## La4As2SbBi [#10], Lu atom occupying a La lattice site (Lu_La) (next to 3 As, 2 Bi and 1 Sb), 1-in-16 replacement
HSE06 results
electronic density of states near the Fermi level (within about 0.4 eV): 0.097 states/eV per atom

## ordered Sn0.25Ge0.6875Si0.0625 [#156], Sb atom occupying a Sn lattice site (Sb_Sn) (site 3 of 4), 1-in-12 replacement
r2SCAN results
unit cell dimension a: 4.154 Å
c-axis lattice parameter: 27.51 Å
average nearest-neighbor distance at the 4-coordinate dopant site: 2.653 Å
relative change in volume per atom: 0.327 %